First-principles data

Calculations on a single adsorbed silver atom on (111)-oriented rhodium strained 3% in biaxial tension with transition-state theory on r²SCAN+rVV10 with PBEsol's prefactor (remark: not checked against measurements; the slab's magnetism may be an artefact; only a scale, as the barrier is under 3 kT) yield a site-to-site jump frequency per path along the easiest direction at 100 °C of 7.2e+10 s⁻¹, a site-to-site jump frequency per path along the easiest direction at 250 °C of 1.7e+11 s⁻¹ and a site-to-site jump frequency per path along the easiest direction at 400 °C of 2.6e+11 s⁻¹.

Calculations on a single Na adatom on monolayer MoS2 with transition-state theory on PBEsol with r²SCAN+rVV10's prefactor (remark: the same calculation in r2SCAN+rVV10 missed its lab check on barriers; only a scale, as the barrier is under 3 kT) yield a site-to-site jump frequency per path along the easiest direction at 25 °C of 1.5e+11 s⁻¹, a site-to-site jump frequency per path along the easiest direction at 100 °C of 2.6e+11 s⁻¹, a site-to-site jump frequency per path along the easiest direction at 250 °C of 4.9e+11 s⁻¹ and a site-to-site jump frequency per path along the easiest direction at 400 °C of 7.1e+11 s⁻¹.

Calculations on a Pd monomer on the bare TiN(111) surface with Ti termination with transition-state theory on rev-vdW-DF2 (remark: the same calculation in r2SCAN+rVV10 missed its lab check on barriers; the program warned about an electronic state; only a scale, as the barrier is under 3 kT) yield a site-to-site jump frequency per path along the easiest direction at 400 °C of 1.1e+11 s⁻¹.

With transition-state theory on RPBE with PBEsol's prefactor, we obtain for a single Co adatom on Ru(0001) with Mg in a quarter of its top layer (remark: not checked against measurements; the added element's arrangement is assumed) a site-to-site jump frequency per path along the easiest direction at 25 °C of 2.9e-07 s⁻¹, a site-to-site jump frequency per path along the easiest direction at 100 °C of 0.0022 s⁻¹, a site-to-site jump frequency per path along the easiest direction at 250 °C of 57 s⁻¹ and a site-to-site jump frequency per path along the easiest direction at 400 °C of 16000 s⁻¹.

Calculations on one adsorbed Sn atom on an Mo(100) substrate with transition-state theory on PBEsol (remark: the same calculation in r2SCAN+rVV10 missed its lab check on barriers) yield a site-to-site jump frequency per path along the easiest direction at 25 °C of 1.4e-09 s⁻¹, a site-to-site jump frequency per path along the easiest direction at 100 °C of 2.6e-05 s⁻¹, a site-to-site jump frequency per path along the easiest direction at 250 °C of 2.0 s⁻¹ and a site-to-site jump frequency per path along the easiest direction at 400 °C of 1000 s⁻¹.

Calculations on one adsorbed Zn atom on an Mg(0001) substrate with transition-state theory on RPBE with r²SCAN+rVV10's prefactor (remark: the same calculation in r2SCAN+rVV10 missed its lab check on barriers; only a scale, as the barrier is under 3 kT) yield a site-to-site jump frequency per path along the easiest direction at 25 °C of 3.4e+11 s⁻¹, a site-to-site jump frequency per path along the easiest direction at 100 °C of 4.6e+11 s⁻¹, a site-to-site jump frequency per path along the easiest direction at 250 °C of 6.6e+11 s⁻¹ and a site-to-site jump frequency per path along the easiest direction at 400 °C of 8.1e+11 s⁻¹.

With transition-state theory on RPBE, we obtain for a single Ti adatom on Co(0001) under 1.5% of biaxial compression (remark: not checked against measurements; only a scale, as the barrier is under 3 kT) a site-to-site jump frequency per path along the easiest direction at 400 °C of 1.4e+11 s⁻¹.

Calculations on an isolated Ni adatom on strained Cu(111) (in-plane εxx = εyy = −3%) with transition-state theory on r²SCAN+rVV10 (remark: not checked against measurements; functionals disagree on its spin; only a scale, as the barrier is under 3 kT) yield a site-to-site jump frequency per path along the easiest direction at 25 °C of 5e+11 s⁻¹, a site-to-site jump frequency per path along the easiest direction at 100 °C of 6.7e+11 s⁻¹, a site-to-site jump frequency per path along the easiest direction at 250 °C of 9.3e+11 s⁻¹ and a site-to-site jump frequency per path along the easiest direction at 400 °C of 1.1e+12 s⁻¹.